DFT results

Formula; Space group; Case; Functional; N displacement from the ideal lattice site [Å]
zinc telluride (ZnTe); F-43m, No. 216; N_Te center, charge -1; r2SCAN meta-GGA; 0.01